Crystal & Symmetry & Method & Density of states within about 0.2 eV of the Fermi level [states/eV per atom] \\
\hline
IrGe & Pnma & r2SCAN & 0.510 \\